Calculated properties

Ba2Ni3Sb2O2 (I4/mmm) by DFT-PBEsol => ρ_calc 7.017 g/cm^3, average nearest-neighbor distance 2.361 angstrom, unit cell dimension a 4.054 angstrom, lattice parameter c 20.92 angstrom, Ni-site bond distance averaged over the first neighbor shell 2.539 angstrom
ZrNiSn (Cmcm) by r2SCAN+D3(BJ) => ρ_calc 8.038 g/cm^3, average nearest-neighbor distance 2.534 angstrom, unit cell dimension a 3.550 angstrom, cell length b 15.46 angstrom, lattice parameter c 4.045 angstrom, Sn-site bond distance averaged over the first neighbor shell 2.501 angstrom; vs measured: ZrNiSn (MgAgAs type, F-43m): density = 7.81 g/cm³ (X-ray density, X-ray powder diffraction)